Calculated properties

r²SCAN+rVV10 gives SrNi<sub>2</sub>Si<sub>2</sub> (I4/mmm, no. 139) an average volume per atom of 16.5 Å^3/atom. DFT-r2SCAN gives Sr<sub>2</sub>InSi (Amm2, no. 38) an average volume per atom of 32.1 Å^3/atom. r²SCAN+rVV10 predicts that W<sub>2</sub>OF<sub>8</sub> (C2/m, no. 12) (+1.2% biaxial strain parallel to (001)) has an average volume per atom of 15.5 Å^3/atom. DFT-r2SCAN gives CsMg<sub>2</sub>Hg<sub>2</sub>As<sub>3</sub> (Pmmm, no. 47) an average volume per atom of 27.4 Å^3/atom. DFT-r2SCAN predicts that KTlBa<sub>2</sub>Br<sub>6</sub> (R3, no. 146) has an average volume per atom of 42.9 Å^3/atom. DFT (LDA) gives CaIrGa<sub>3</sub> (I4mm, no. 107) an average volume per atom of 18.4 Å^3/atom. vdW-DF-cx gives BiSbSe<sub>2</sub>Te (P2<sub>1</sub>/m, no. 11) (pressure: 3 GPa) an average volume per atom of 27.4 Å^3/atom. PET-OMAD-S (machine-learned potential) gives In4P2AsSb (I-42m) an average volume per atom of 28.2 Å^3/atom.